DFT results

[r2SCAN meta-GGA] rubidium gadolinium fluoride (RbGd₃F₁₀) [No. 186], at 300 K: lattice thermal conductivity along the a axis = 1.6 W m-1 K-1, lattice thermal conductivity κ_l in the b direction = 1.6 W m-1 K-1, c-axis lattice thermal conductivity = 1.6 W m-1 K-1
[r²SCAN with spin–orbit coupling] Cu2TiS3 [C2/m] (remark: The undoped crystal's own electrons and holes change the coefficient by 10 μV/K or more up to 10¹⁹ per cm³ at 600 K and up to 10²⁰ at 900 K, and the second set's often at heavier doping and lower temperature too. Those values hang on the gap, and on giving electrons and holes the same relaxation time. r2SCAN usually makes a gap too narrow. HSE06 gives these bands a gap of 1.03 eV): largest principal value of the undoped σ/τ tensor at 300 K = 0.0021 ×10¹⁸ per Ω m s, largest principal value of the undoped σ/τ tensor at 600 K = 0.34 ×10¹⁸ per Ω m s, largest principal value of the undoped σ/τ tensor at 900 K = 2.2 ×10¹⁸ per Ω m s, relaxation-time-normalized conductivity at 300 K (undoped, second-highest principal value) = 0.0019 ×10¹⁸ per Ω m s, relaxation-time-normalized conductivity at 600 K (undoped, second-highest principal value) = 0.23 ×10¹⁸ per Ω m s, relaxation-time-normalized conductivity at 900 K (undoped, second-highest principal value) = 1.2 ×10¹⁸ per Ω m s